DFT results

Task: estimate the PBEsol in Quantum ESPRESSO on r2SCAN+rVV10 geometries result for a shorted capacitor of polar (Pca21) Hf0.5Zr0.5O2 (001) between Pt(111) electrodes (8 cation planes thick, ordered alloy, fcc Pt strained to fit the film, abrupt single-domain model, polarization counted from cubic fluorite) (remark: the same calculation in HSE06 missed its lab check; the electrode is strained by up to 5.7%; an electrode reconstructed).
Answer: p-type Schottky barrier with polarisation pointing towards the interface 1.27 eV